Computed values

Formula & Case & Theory & Remark & C_Q (e²qQ/h) of ¹¹⁵In [MHz] \\
\hline
non-crystalline In-Zn oxide of metal composition In:Zn = 2:1 & In atom (bonded to 6 O; to 5 O without the defect; 3.40 Å from the defect) at an O vacancy holding one H (charge +1; as H on metal; the missing O was bonded to 1 In and 2 Zn; nearest metals Zn at 1.9 Å, In at 1.9 Å, Zn at 2.4 Å, In at 3.4 Å and In at 3.5 Å) & LAK on r2SCAN geometries & such values missed their lab check, which had only other elements; a learned potential made the glass & -257 \\
non-crystalline In-Ga oxide of metal composition In:Ga = 2:1 & In atom (bonded to 6 O at 2.04 to 2.48 Å), defect-free, quenched sample 8 & HSE06 on r2SCAN geometries & such values missed their lab check, which had only other elements; a learned potential made the glass & -196 \\